First-principles data

ZrSi2 (Cmcm), randomly placed Si atoms on Zr sites, 11.8 per 100 lattice sites, or 35% of the Zr sites by r²SCAN on PBEsol geometries (remark: the lattice partly rebuilt itself on relaxing; not fully relaxed) -> approximate percentage of the projected density of states at E$_{F}$ on Zr atoms 47 %, approximate percentage of the projected density of states at E$_{F}$ on Si atoms 53 %
Ru (#194), Ge randomly substituted for Ru, 6.2 for every 100 atomic sites of the perfect crystal by r²SCAN on PBEsol geometries -> approximate percentage of the projected density of states at E$_{F}$ on Ru atoms 99 %, approximate percentage of the projected density of states at E$_{F}$ on Ge atoms 1 %